Computed values

According to PBEsol+DMFT at 600 K, Ca₂NiTcO₆ (space group P2₁/c) (double counting: following, kelvin: 600) has a magnetic-ion share of the DOS at whichever edge of that gap has the smaller share of 0.0 %.

According to PBEsol+DMFT at 600 K, alpha-CoV₂O₆ (space group C2/m) has a magnetic-ion share of the DOS at whichever edge of that gap has the smaller share of 4 %.

According to PBEsol+DMFT at 600 K, Li₂FeO₃ (space group Cc) (double counting: following, kelvin: 600) has a magnetic-ion share of the DOS at whichever edge of that gap has the smaller share of 47 %.

At the PBEsol+DMFT at 600 K level, Sr₂FeO₃Br (space group P4/nmm) shows a magnetic-ion share of the DOS at whichever edge of that gap has the smaller share of 35 %.